crystal; system; method; remark; result
reduced-density amorphous InGaZnO₄ (ρ = 5.53 g cm⁻³); "Ga atom (bonded to 4 O; 3.87 Å from the defect) at an O vacancy (charge +2; the missing O was bonded to 3 Ga and 1 Zn; nearest metals Ga at 2.1 Å, Zn at 2.3 Å, Ga at 2.4 Å, Ga at 2.4 Å and Ga at 3.1 Å)"; DFT (r2SCAN); "such values missed their lab check; a learned potential made the glass"; "nuclear quadrupole coupling constant C_Q of ⁷¹Ga 21.3 MHz; electric-field-gradient (EFG) asymmetry η 0.16"
wz-Al₀.₆₇Sc₀.₃₃N with a cation-site La concentration of 16.7%; (0001) film, +2% biaxial strain, Al₂₄Sc₁₆La₈N₄₈ SQS cell, homogeneous polarization switching via the h-BN-like structure; HSE06 on r2SCAN+rVV10 geometries; -; theoretical energy gap (at the transition state) 2.03 eV
bare Co(0001); "Si atom (in C3H7ClSi; bonded to C and Cl, and to 2 Co of the surface) of reacted Si(nPr)Cl3 (split into C3H7ClSi (on Co) and 2 × Cl (on Co)), coverage 1.19 per nm²"; PBEsol ΔSCF on r2SCAN+rVV10 geometries; "not checked against measurements; other products may be lower"; core-level Si 2p3/2 binding-energy shift (relative to Si bonded to C and 3 Cl in gaseous Si(nPr)Cl3, after adding the adsorbate-free surface's work function) -3.70 eV
gaseous VO; name: vanadium monoxide; PBE0-D3(BJ)//ωB97X-D3(BJ); not checked against measurements; "VIE 7.50 eV; vertical electron affinity 0.91 eV; adiabatic electron affinity (AEA) 0.93 eV; VDE (anion) 0.94 eV"